We ran PBE on B1 MgS and found that its formation energy is -1.4 eV/atom. Experimentally, it has a formation enthalpy of -334 kJ/mol (293 K). When YCo3B2 (space group P6/mmm) is calculated with r²SCAN, the maximum local magnetic moment is 0.62 μ_B, the magnetization is 0.00 T, the spin polarization ratio at the Fermi energy (absolute value) is 0.0 % and the lowest energy among non-FM spin configurations, referenced to FM is -16 meV per magnetic atom. When perovskite NaMgF3 (space group Pnma) is calculated with HSE06, the calculated Eg^dir is 9.40 eV. When Tl4Mg3Mn2S7 (space group P3m1) is calculated with r²SCAN, the net spin moment is 0.0 μB per atom. When CaZrSiO5 (space group P-1) is calculated with HSE06, the calculated band-gap energy is 6.2 eV. We ran r²SCAN on Na3FeO4 (space group Pmn21) and found that its calculated Eg^dir is 1.05 eV. When BiCuTeBr2 (space group P3m1) is calculated with HSEsol, the calculated band-gap energy is 1.6 eV. We ran DD-r²SCANH with spin-orbit coupling on LuMgScSe4 (space group Imma) and found that its offset of the lowest direct gap above the band gap computed with DD-r²SCANH is 0.00 eV. We ran r²SCAN on BaAl2H8 (space group R-3m) and found that its volume per atom is 13 Å3/atom. When Gd2OsO7 (space group Cmcm) is calculated with r²SCAN (remark: or more), the maximum directional electron effective mass is 50 mₑ and the mh* along the heaviest direction is 50 mₑ. We ran r²SCAN on ScCu3P2 (space group P-3m1) and found that its density is 5.93 g/cm³, its energy of cohesion is 4.31 eV/atom and its D(EF) is 0.069 per eV per atom. We ran r²SCAN on Rb10Cd3O8 (space group Cm) and found that its density is 4.70 g/cm³ and its energy of cohesion is 2.74 eV/atom.